DFT results

[r2SCAN meta-GGA] TiRuRh6 in P4/mmm (remark: metallic, and in good metals electrons carry most of the heat): bulk-to-shear modulus ratio = 1.75, longitudinal speed of sound = 6.41 km/s, transverse elastic wave velocity v_t = 3.65 km/s, mean sound velocity v_m = 4.06 km/s, Θ_D = 503 K, minimum lattice thermal conductivity = 1.3 W/m-K
[r2SCAN meta-GGA] NbV2P in Cmcm (remark: metallic, and in good metals electrons carry most of the heat): bulk-to-shear modulus ratio = 1.88, longitudinal speed of sound = 7.40 km/s, transverse elastic wave velocity v_t = 4.13 km/s, mean sound velocity v_m = 4.59 km/s, Θ_D = 568 K, minimum lattice thermal conductivity = 1.5 W/m-K
[r2SCAN meta-GGA] HgMgS₂ in #33: bulk-to-shear modulus ratio = 3.37, longitudinal speed of sound = 4.07 km/s, transverse elastic wave velocity v_t = 1.88 km/s, mean sound velocity v_m = 2.12 km/s, Θ_D = 218 K, minimum lattice thermal conductivity = 0.52 W/m-K
[r2SCAN meta-GGA] Ca₂GeRh₂ in #43 (remark: metallic, and in good metals electrons carry most of the heat): bulk-to-shear modulus ratio = 2.66, longitudinal speed of sound = 4.38 km/s, transverse elastic wave velocity v_t = 2.19 km/s, mean sound velocity v_m = 2.46 km/s, Θ_D = 266 K, minimum lattice thermal conductivity = 0.64 W/m-K
[r2SCAN meta-GGA] Ge₂RhRuSr in #119 (remark: metallic, and in good metals electrons carry most of the heat): bulk-to-shear modulus ratio = 1.50, longitudinal speed of sound = 4.73 km/s, transverse elastic wave velocity v_t = 2.81 km/s, mean sound velocity v_m = 3.11 km/s, Θ_D = 347 K, minimum lattice thermal conductivity = 0.81 W/m-K
[r2SCAN meta-GGA] Ba₄GaGe₃ in #25 (remark: metallic, and in good metals electrons carry most of the heat): bulk-to-shear modulus ratio = 1.56, longitudinal speed of sound = 3.31 km/s, transverse elastic wave velocity v_t = 1.95 km/s, mean sound velocity v_m = 2.16 km/s, Θ_D = 199 K, minimum lattice thermal conductivity = 0.38 W/m-K
[r2SCAN+U] CeH₂CP₂O₆ in #12: bulk-to-shear modulus ratio = 1.64, longitudinal speed of sound = 4.85 km/s, transverse elastic wave velocity v_t = 2.81 km/s, mean sound velocity v_m = 3.12 km/s, Θ_D = 407 K, minimum lattice thermal conductivity = 1.1 W/m-K
[r2SCAN meta-GGA] Al₃Cu₁₂Si in #123 (remark: metallic, and in good metals electrons carry most of the heat): bulk-to-shear modulus ratio = 2.71, longitudinal speed of sound = 5.53 km/s, transverse elastic wave velocity v_t = 2.75 km/s, mean sound velocity v_m = 3.09 km/s, Θ_D = 402 K, minimum lattice thermal conductivity = 1.2 W/m-K
[r2SCAN meta-GGA] Ge₄LaNi₆ in #187 (remark: metallic, and in good metals electrons carry most of the heat): bulk-to-shear modulus ratio = 2.73, longitudinal speed of sound = 5.24 km/s, transverse elastic wave velocity v_t = 2.60 km/s, mean sound velocity v_m = 2.92 km/s, Θ_D = 360 K, minimum lattice thermal conductivity = 1.0 W/m-K
[r2SCAN+rVV10] ReCO₄N₃H₆ in #2: bulk-to-shear modulus ratio = 1.99, longitudinal speed of sound = 3.17 km/s, transverse elastic wave velocity v_t = 1.74 km/s, mean sound velocity v_m = 1.94 km/s, Θ_D = 269 K, minimum lattice thermal conductivity = 0.80 W/m-K
[r2SCAN meta-GGA] As₄Ba₂Ir₃ in #69 (remark: metallic, and in good metals electrons carry most of the heat): bulk-to-shear modulus ratio = 2.20, longitudinal speed of sound = 3.01 km/s, transverse elastic wave velocity v_t = 1.60 km/s, mean sound velocity v_m = 1.79 km/s, Θ_D = 185 K, minimum lattice thermal conductivity = 0.42 W/m-K
[r2SCAN meta-GGA] Ca₂La₂Ru in #123 (remark: metallic, and in good metals electrons carry most of the heat): bulk-to-shear modulus ratio = 2.11, longitudinal speed of sound = 3.72 km/s, transverse elastic wave velocity v_t = 2.01 km/s, mean sound velocity v_m = 2.24 km/s, Θ_D = 202 K, minimum lattice thermal conductivity = 0.40 W/m-K
[r2SCAN meta-GGA] Ga₆MoTi in #123 (remark: metallic, and in good metals electrons carry most of the heat): bulk-to-shear modulus ratio = 1.57, longitudinal speed of sound = 5.61 km/s, transverse elastic wave velocity v_t = 3.29 km/s, mean sound velocity v_m = 3.65 km/s, Θ_D = 440 K, minimum lattice thermal conductivity = 1.1 W/m-K
[r2SCAN+U] MgO₆Ti₂V in #146: bulk-to-shear modulus ratio = 2.15, longitudinal speed of sound = 8.38 km/s, transverse elastic wave velocity v_t = 4.49 km/s, mean sound velocity v_m = 5.02 km/s, Θ_D = 686 K, minimum lattice thermal conductivity = 2.0 W/m-K
[r2SCAN+U] Ba₂FeO₅Sc in #36: bulk-to-shear modulus ratio = 2.34, longitudinal speed of sound = 5.02 km/s, transverse elastic wave velocity v_t = 2.62 km/s, mean sound velocity v_m = 2.93 km/s, Θ_D = 349 K, minimum lattice thermal conductivity = 0.91 W/m-K
[r2SCAN meta-GGA] Sc6InAl in P4/mmm (remark: metallic, and in good metals electrons carry most of the heat): bulk-to-shear modulus ratio = 1.50, longitudinal speed of sound = 5.74 km/s, transverse elastic wave velocity v_t = 3.41 km/s, mean sound velocity v_m = 3.77 km/s, Θ_D = 397 K, minimum lattice thermal conductivity = 0.87 W/m-K
[r2SCAN meta-GGA] AgF₆Pt in #2: bulk-to-shear modulus ratio = 2.68, longitudinal speed of sound = 2.87 km/s, transverse elastic wave velocity v_t = 1.43 km/s, mean sound velocity v_m = 1.61 km/s, Θ_D = 200 K, minimum lattice thermal conductivity = 0.56 W/m-K
[r2SCAN meta-GGA] Au₂Ti₃ in #139 (remark: metallic, and in good metals electrons carry most of the heat): bulk-to-shear modulus ratio = 2.58, longitudinal speed of sound = 4.52 km/s, transverse elastic wave velocity v_t = 2.29 km/s, mean sound velocity v_m = 2.57 km/s, Θ_D = 296 K, minimum lattice thermal conductivity = 0.76 W/m-K
[r2SCAN meta-GGA] RbCuO in I4/mmm: bulk-to-shear modulus ratio = 2.51, longitudinal speed of sound = 3.36 km/s, transverse elastic wave velocity v_t = 1.71 km/s, mean sound velocity v_m = 1.92 km/s, Θ_D = 205 K, minimum lattice thermal conductivity = 0.48 W/m-K
[r2SCAN meta-GGA] GaScZn in #186 (remark: metallic, and in good metals electrons carry most of the heat): bulk-to-shear modulus ratio = 1.24, longitudinal speed of sound = 5.74 km/s, transverse elastic wave velocity v_t = 3.58 km/s, mean sound velocity v_m = 3.95 km/s, Θ_D = 454 K, minimum lattice thermal conductivity = 1.1 W/m-K
[r2SCAN meta-GGA] CSe₂Ti₆ in #12 (remark: metallic, and in good metals electrons carry most of the heat): bulk-to-shear modulus ratio = 2.01, longitudinal speed of sound = 6.56 km/s, transverse elastic wave velocity v_t = 3.59 km/s, mean sound velocity v_m = 4.00 km/s, Θ_D = 485 K, minimum lattice thermal conductivity = 1.3 W/m-K
[r2SCAN meta-GGA] Dy2Cu2In in P4/mbm (remark: metallic, and in good metals electrons carry most of the heat): bulk-to-shear modulus ratio = 2.37, longitudinal speed of sound = 3.70 km/s, transverse elastic wave velocity v_t = 1.92 km/s, mean sound velocity v_m = 2.15 km/s, Θ_D = 233 K, minimum lattice thermal conductivity = 0.56 W/m-K
[r2SCAN+rVV10] As₂GeLa₆Se₃ in #12 (remark: metallic, and in good metals electrons carry most of the heat): bulk-to-shear modulus ratio = 1.72, longitudinal speed of sound = 4.52 km/s, transverse elastic wave velocity v_t = 2.58 km/s, mean sound velocity v_m = 2.87 km/s, Θ_D = 278 K, minimum lattice thermal conductivity = 0.57 W/m-K
[r2SCAN meta-GGA] As₃Co₃NiS₅ in #146 (remark: metallic, and in good metals electrons carry most of the heat): bulk-to-shear modulus ratio = 1.50, longitudinal speed of sound = 6.30 km/s, transverse elastic wave velocity v_t = 3.74 km/s, mean sound velocity v_m = 4.15 km/s, Θ_D = 506 K, minimum lattice thermal conductivity = 1.3 W/m-K
[r2SCAN+U] MnO₃Sc in #14: bulk-to-shear modulus ratio = 1.92, longitudinal speed of sound = 7.06 km/s, transverse elastic wave velocity v_t = 3.91 km/s, mean sound velocity v_m = 4.36 km/s, Θ_D = 592 K, minimum lattice thermal conductivity = 1.7 W/m-K
[r2SCAN meta-GGA] Ti₅Zr in #189 (remark: metallic, and in good metals electrons carry most of the heat): bulk-to-shear modulus ratio = 2.53, longitudinal speed of sound = 5.84 km/s, transverse elastic wave velocity v_t = 2.97 km/s, mean sound velocity v_m = 3.33 km/s, Θ_D = 376 K, minimum lattice thermal conductivity = 0.94 W/m-K
[r2SCAN meta-GGA] In₂LaNi₉ in #127 (remark: metallic, and in good metals electrons carry most of the heat): bulk-to-shear modulus ratio = 2.27, longitudinal speed of sound = 5.09 km/s, transverse elastic wave velocity v_t = 2.68 km/s, mean sound velocity v_m = 3.00 km/s, Θ_D = 372 K, minimum lattice thermal conductivity = 1.0 W/m-K
[r2SCAN meta-GGA] CeGe₂Ni in #63 (remark: metallic, and in good metals electrons carry most of the heat): bulk-to-shear modulus ratio = 1.72, longitudinal speed of sound = 4.74 km/s, transverse elastic wave velocity v_t = 2.71 km/s, mean sound velocity v_m = 3.01 km/s, Θ_D = 338 K, minimum lattice thermal conductivity = 0.80 W/m-K
[r2SCAN+rVV10] YAgMgTe3 in P21/m: bulk-to-shear modulus ratio = 2.33, longitudinal speed of sound = 3.50 km/s, transverse elastic wave velocity v_t = 1.83 km/s, mean sound velocity v_m = 2.05 km/s, Θ_D = 203 K, minimum lattice thermal conductivity = 0.44 W/m-K
[r2SCAN meta-GGA] FeNi₁₂Si₃ in #123 (remark: metallic, and in good metals electrons carry most of the heat): bulk-to-shear modulus ratio = 2.02, longitudinal speed of sound = 6.79 km/s, transverse elastic wave velocity v_t = 3.71 km/s, mean sound velocity v_m = 4.13 km/s, Θ_D = 562 K, minimum lattice thermal conductivity = 1.6 W/m-K
[r2SCAN+U] Cu3Fe4(PO4)6 in P-1: bulk-to-shear modulus ratio = 2.15, longitudinal speed of sound = 6.94 km/s, transverse elastic wave velocity v_t = 3.72 km/s, mean sound velocity v_m = 4.16 km/s, Θ_D = 556 K, minimum lattice thermal conductivity = 1.6 W/m-K
[r2SCAN meta-GGA] Co₂Ti₃Zn₃ in #189 (remark: metallic, and in good metals electrons carry most of the heat): bulk-to-shear modulus ratio = 2.38, longitudinal speed of sound = 5.58 km/s, transverse elastic wave velocity v_t = 2.89 km/s, mean sound velocity v_m = 3.24 km/s, Θ_D = 400 K, minimum lattice thermal conductivity = 1.1 W/m-K